Calculated properties

| compound | space group | method | theoretical excess of the least direct gap over the band gap by DD-RSH-CAM [eV] |
|---|---|---|---|
| HgZnTe2 | P-4m2 | DD-RSH-CAM with spin-orbit coupling | 0.00 |
| Sr3Al3N5 | P-1 | DD-RSH-CAM with spin-orbit coupling | 0.20 |
| Al2Ge2O7 | C2/c | DD-RSH-CAM with spin-orbit coupling | 0.00 |
| Zn5SeS4 | I-4, no. 82 | DD-RSH-CAM with spin-orbit coupling | 0.00 |
| Sr2SeS | R-3m, no. 166 | DD-RSH-CAM with spin-orbit coupling | 0.63 |
| LiSiBO4 | I-4, no. 82 | DD-RSH-CAM | 0.54 |
| CdZn4TeSe4 | Imm2, no. 44 | DD-RSH-CAM with spin-orbit coupling | 0.00 |
| CdSnP2 chalcopyrite | - | DD-RSH-CAM with spin-orbit coupling | 0.00 |
| Li2BaTe2 | I4/mmm | DD-RSH-CAM with spin-orbit coupling | 0.00 |
| K2Sn2S3 | I213, no. 199 | DD-RSH-CAM with spin-orbit coupling | 0.00 |
| cubic Pb2MgTeO6 | - | DD-RSH-CAM with spin-orbit coupling | 0.00 |
| Ag4HgSi2S7 | Cc, no. 9 | DD-RSH-CAM with spin-orbit coupling | 0.33 |
| BaAg2Te2 | Pnma, no. 62 | DD-RSH-CAM with spin-orbit coupling | 0.00 |
| Lu2O3 | Ia-3 | DD-RSH-CAM with spin-orbit coupling | 0.00 |
| CsMgI3 | P63/mmc, no. 194 | DD-RSH-CAM with spin-orbit coupling | 0.03 |
| In2GeSe | I-42d | DD-RSH-CAM with spin-orbit coupling | 0.00 |